1. anatase hafnium dioxide: PBEsol (remark: doubtful: it includes the strain energy of another functional's geometry) E − E_fluorite -24.44 meV/atom